Simulation summary

When Nb6WSn (Pm-3) is calculated with r2SCAN, the formation energy from the elements is -0.13 eV per atom.
We ran r2SCAN on monoclinic Hf2CoRhAs2 (Pm) and found that its formation energy from the elements is -0.93 eV per atom.
When monoclinic Sr2Ir2GaSn3 (Cm) is calculated with r2SCAN, the formation energy from the elements is -0.60 eV per atom.
When orthorhombic MnAu4 (Immm) is calculated with r2SCAN, the formation energy from the elements is -0.18 eV per atom.